Computed values

Q: What does PBE0 give for S on O's site next to Y on Hf's site in monoclinic HfO2 in P21/c (remark: the host may rearrange around S_O–Y_Hf(+5); S_O–Y_Hf(+5) may not be converged; the host may rearrange around S_O(+6); S_O(+6) may not be converged; a level of S_O–Y_Hf may be missing)?
A: The pair binding energy for S$_{O}^{6+}$ + Y$_{Hf}^{1-}$ -> (S$_{O}$–Y$_{Hf}$)$^{5+}$ (isolated defects minus complex) is 1.77 eV.